First-principles data

formula, space group, case, method, remark, enthalpy of formation [eV/atom]
Cd4SSeTe2, Pm, -, PBE, -, -0.53
SbNbTe4, Cmmm, -, SevenNet-0 (machine-learned potential), doubtful: it relaxed to a cell whose proportions differ from the given one's by over 8%, -0.12
Bi2MnAlO6, Amm2, -, PBEsol, -, -1.82
intermetallic Pt3Cu, Pmmm, -, PBE, -, -0.06
cesium silver scandium chloride Cs2AgScCl6, P-3m1, -, PET-OMat-S (machine-learned potential), -, -1.97
TaNiAl2, I4/mmm, -, PBE, -, -0.11
intermetallic CoCu, P-6m2, -, PBEsol, -, 0.16
Ga2BAsSb2, P3m1, -, PBEsol, -, 0.07
W3MoGeSi7, Pm, -, PBEsol, -, -0.42
indium gallium antimonide In2GaSb3, P3m1, -, PBE+D4, -, -0.04
SnSSe, P3m1, "P3m1 site ordering, fraction of unlike pairs = 40%", LDA, doubtful: it includes the strain energy of another functional's geometry, -0.39
magnesium lead oxide MgPbO2, Amm2, -, SCAN, doubtful: it includes the strain energy of another functional's geometry, -1.78
sodium lithium silver selenide NaLiAg2Se2, P4mm, -, PET-OMat-S (machine-learned potential), -, -0.62
intermetallic RhPtGa2, P4/mmm, -, PBEsol, -, -0.59
Zr10AlGaPb6, P-31m, -, PBEsol, -, -0.46
GeSSe, P-3m1, -, PBE+D3(BJ), -, -0.24